Task: estimate the rev-vdW-DF2 result for the reaction RhH(PF3)3* → Rh(PF3)3* + H* on Rh(111) (remark: this method missed its lab check).
Answer: energy barrier for the surface reaction from the adsorbed initial state 0.00 eV

Q: What does rev-vdW-DF2 give for the reaction Mo(NH2)(HF)F3* → Mo(NH2)F3* + HF* on Mo/N-terminated β-Mo2N(001) (remark: this method missed its lab check)?
A: The energy barrier for the surface reaction from the adsorbed initial state is 0.13 eV.

Task: estimate the RPBE//rev-vdW-DF2 result for the reaction CH2CCH* → CHCCH* + H* on Si-terminated CoSi2(111).
Answer: energy barrier for the surface reaction from the adsorbed initial state 1.36 eV

Q: What does optB88-vdW//rev-vdW-DF2 give for Ta(CH3O)2(NH3)* → Ta(CH3O)(NH3)* + CH3O* on the N-terminated ε-TaN(10-11) surface (remark: the same calculation in rev-vdW-DF2 missed its lab check)?
A: The energy barrier for the surface reaction from the adsorbed initial state is 0.77 eV.

Q: What does r2SCAN+rVV10//rev-vdW-DF2 give for the elementary step CHNH* + * → HCN* + H* on NbSi2(10-12) with Si termination (remark: the same calculation in rev-vdW-DF2 missed its lab check; the surface itself rearranges)?
A: The energy barrier for the surface reaction from the adsorbed initial state is 1.00 eV.

Task: estimate the optB88-vdW//rev-vdW-DF2 result for the reaction CHCHCHCHC* → CHCHCHC* + CH* on Ru/Si-terminated CsCl-type RuSi(110) (remark: the same calculation in rev-vdW-DF2 missed its lab check; the surface itself rearranges).
Answer: energy barrier for the surface reaction from the adsorbed initial state 1.41 eV

Task: estimate the RPBE//rev-vdW-DF2 result for the surface reaction SiCl3N(C(CH3)(NCH3))(CH3)(ads) → Me-amd(ads) + SiCl3(ads) on NiSi(111) (Ni/Si termination) (Me-amd: N,N'-dimethylacetamidinate) (remark: a lower, chelated state may have been missed; only an estimate, as no saddle converged; the reactant is unbound in this method, so this means little).
Answer: energy barrier for the surface reaction from the adsorbed initial state 0.74 eV

Q: What does optB88-vdW//rev-vdW-DF2 give for the reaction CO* → C* + O* on Si-terminated IrSi(011) (axes b < a < c) (remark: the same calculation in rev-vdW-DF2 missed its lab check)?
A: The energy barrier for the surface reaction from the adsorbed initial state is 2.35 eV and the E_TS − E(gas-phase reactant) is 0.91 eV.

Task: estimate the rev-vdW-DF2 result for the surface reaction SiFCH3(a) → CH3(a) + SiF(a) on Si-terminated MnP-structured RhSi(011) (axes b < a < c) (remark: this method missed its lab check).
Answer: energy barrier for the surface reaction from the adsorbed initial state 0.90 eV

Q: What does r2SCAN+rVV10//rev-vdW-DF2 give for the reaction Ti(N(CH3)2)2Cp(NH)* → Ti(HN(CH3)2)(N(CH3)2)CpN* on N/Ti-terminated TiN(100) (remark: the same calculation in rev-vdW-DF2 missed its lab check; a much lower path may exist)?
A: The energy barrier for the surface reaction from the adsorbed initial state is 2.31 eV.

Task: estimate the r2SCAN+rVV10//rev-vdW-DF2 result for the elementary step SiHCl* + * → SiCl* + H* on NiSi2(111) with Si termination (remark: the same calculation in rev-vdW-DF2 missed its lab check).
Answer: energy barrier for the surface reaction from the adsorbed initial state 0.36 eV

Q: What does rev-vdW-DF2 give for the reaction Ru(acac)2(CO)2* → Ru(CH3C(O)CHC(CH2)O)(acac)(CO)2* + H* on Ru(0001) precovered with 5.0 H per nm² (1.59 nm² cell, acac: acetylacetonate) (remark: this method missed its lab check on clean surfaces' barriers; the search may have missed a lower arrangement of the layer)?
A: The energy barrier for the surface reaction from the adsorbed initial state is 0.02 eV and the E_TS(covered) − E_TS(clean), both relative to the gas phase is 0.17 eV.

Task: estimate the rev-vdW-DF2 result for the elementary step CH2CH* + * → C2H2* + H* on Mo5Si3(110) with Si termination (remark: this method missed its lab check; the barrier may be too low, as DFT didn't follow the whole path).
Answer: energy barrier for the surface reaction from the adsorbed initial state 0.70 eV

Task: estimate the RPBE//rev-vdW-DF2 result for *CH3CH2CH2 → *CH3CHCH2 + *H on the Al/Ni-terminated NiAl(110) facet.
Answer: energy barrier for the surface reaction from the adsorbed initial state 0.74 eV

Task: estimate the r2SCAN+rVV10//rev-vdW-DF2 result for *SiI2 → *SiI + *I on the Co/Si-terminated CoSi(100) facet (remark: the same calculation in rev-vdW-DF2 missed its lab check; the slab's lower magnetic state isn't used).
Answer: energy barrier for the surface reaction from the adsorbed initial state 0.26 eV and E_TS − E(gas-phase reactant) -3.75 eV

Task: estimate the RPBE//rev-vdW-DF2 result for the decomposition step of surface-bound cyclic CH(CH2CH3)CH2CH2CH2CH2CH2 to cyclic C(CH2CH3)CH2CH2CH2CH2CH2 plus adsorbed H on Mo(111) (remark: the reactant is unbound in this method, so this means little).
Answer: energy barrier for the surface reaction from the adsorbed initial state 0.96 eV

Task: estimate the r2SCAN+rVV10//rev-vdW-DF2 result for surface decomposition of CHCHCHCH* to CHCHCHC* + H* on the Si termination of tetragonal-phase MoSi2(112) (remark: the same calculation in rev-vdW-DF2 missed its lab check).
Answer: energy barrier for the surface reaction from the adsorbed initial state 0.98 eV

Task: estimate the optB88-vdW//rev-vdW-DF2 result for the reaction Al(EtCp)I2* → AlI2* + (EtCp)* on Al/Ir-terminated IrAl(110) (remark: the same calculation in rev-vdW-DF2 missed its lab check; the barrier may be too low, as DFT didn't follow the whole path; the barrier may be far too high, as the path may not begin at the reactant's lowest pose).
Answer: energy barrier for the surface reaction from the adsorbed initial state 0.93 eV and E_TS − E(gas-phase reactant) -2.52 eV

Q: What does r2SCAN+rVV10//rev-vdW-DF2 give for the reaction dmap* → CH3N(CH2)CH2CH(CH3)O* + H* on Ni-terminated δ-Ni2Si(100) (axes b < a < c) (dmap: 1-dimethylamino-2-propoxide) (remark: the same calculation in rev-vdW-DF2 missed its lab check)?
A: The energy barrier for the surface reaction from the adsorbed initial state is 1.00 eV.

Task: estimate the r2SCAN+rVV10//rev-vdW-DF2 result for the splitting of Al(CH3O)Cl* into AlCl* and CH3O* on the Al3Ta(110) surface with aluminum as the outermost layer (remark: the same calculation in rev-vdW-DF2 missed its lab check; the saddle has no imaginary mode on a rigid slab; the top lies below the separated reactants or products).
Answer: energy barrier for the surface reaction from the adsorbed initial state 0.83 eV

Q: What does optB88-vdW//rev-vdW-DF2 give for the reaction SiH4* → SiH3* + H* on Si-terminated ZrSi2(021) (axes c < a < b) (remark: the same calculation in rev-vdW-DF2 missed its lab check; DFT didn't follow the whole path)?
A: The energy barrier for the surface reaction from the adsorbed initial state is 0.22 eV and the E_TS − E(gas-phase reactant) is -0.14 eV.

Q: What does r2SCAN+rVV10//rev-vdW-DF2 give for the reaction Al(CH3)3* → Al(CH3)2* + CH3* on Al-terminated RuAl(100) precovered with 2.8 CH3 per nm² (simulation cell of 1.07 nm² in the surface plane) (remark: the same calculation in rev-vdW-DF2 missed its lab check on clean surfaces' barriers)?
A: The energy barrier for the surface reaction from the adsorbed initial state is 1.14 eV, the E_TS − E(gas-phase reactant) is -0.72 eV and the E_TS(covered) − E_TS(clean), both relative to the gas phase is -0.13 eV.

Q: What does rev-vdW-DF2 give for hydrogen transfer from adsorbed SiH3Cl to the Si-terminated HfSi(210) surface (b < c < a setting) to form adsorbed SiH2Cl (remark: this method missed its lab check; it probably has a faster way to split)?
A: The energy barrier for the surface reaction from the adsorbed initial state is 0.27 eV and the E_TS − E(gas-phase reactant) is -1.32 eV.

Task: estimate the RPBE//rev-vdW-DF2 result for the reaction SiCl2(CH3)2* → SiCl2CH3* + CH3* on W(110) (remark: a lower path, on which other bonds change too, may exist; the reactant is unbound in this method, so this means little).
Answer: energy barrier for the surface reaction from the adsorbed initial state 1.22 eV

Task: estimate the RPBE//rev-vdW-DF2 result for the surface reaction Al(C2H5)Cl_ads → AlCl_ads + C2H5_ads at the Al-terminated (001) surface of θ-CuAl2.
Answer: energy barrier for the surface reaction from the adsorbed initial state 0.61 eV

Task: estimate the rev-vdW-DF2 result for SiF2I2* → SiFI2* + F* on the Si-terminated C54-TiSi2(111) surface (remark: this method missed its lab check; a lower path, on which other bonds change too, may exist; only an estimate, as no saddle converged).
Answer: energy barrier for the surface reaction from the adsorbed initial state 0.69 eV and E_TS − E(gas-phase reactant) 0.23 eV

Q: What does optB88-vdW//rev-vdW-DF2 give for the reaction SiHCl* → SiCl* + H* on Co(0001) (remark: the same calculation in rev-vdW-DF2 missed its lab check; the path may rise further; only an estimate, as no saddle converged; further bonds break past the saddle)?
A: The energy barrier for the surface reaction from the adsorbed initial state is 0.39 eV.

Q: What does r2SCAN+rVV10//rev-vdW-DF2 give for the reaction cyclo[CH(SiI)CHCHCHCH]* → cyclo[CH(Si)CHCHCHCH]* + I* on Si-terminated Mo3Si(110) (remark: the same calculation in rev-vdW-DF2 missed its lab check)?
A: The energy barrier for the surface reaction from the adsorbed initial state is 0.41 eV.

Q: What does RPBE//rev-vdW-DF2 give for the reaction NCCN* → 2 CN* on Ir(211)?
A: The energy barrier for the surface reaction from the adsorbed initial state is 0.45 eV.

Task: estimate the RPBE//rev-vdW-DF2 result for the bond scission of adsorbed CH3N(CH2)CH2 that gives CH3N(CH)CH2* and H* on nickel (111).
Answer: energy barrier for the surface reaction from the adsorbed initial state 0.58 eV

Q: What does r2SCAN+rVV10//rev-vdW-DF2 give for the elementary step AlFI3* → AlFI2* + I* on the Al-terminated (110) surface of γ-TiAl (remark: the same calculation in rev-vdW-DF2 missed its lab check; the slab's lower magnetic state isn't used)?
A: The energy barrier for the surface reaction from the adsorbed initial state is 0.51 eV.

Task: estimate the rev-vdW-DF2 result for the reaction Al(iPr-amd)(CH3)* → Al(CH3)* + iPr-amd* on Cu(111) (iPr-amd: N,N'-diisopropylacetamidinate) (remark: this method missed its lab check; the saddle has no imaginary mode on a rigid slab).
Answer: energy barrier for the surface reaction from the adsorbed initial state 1.27 eV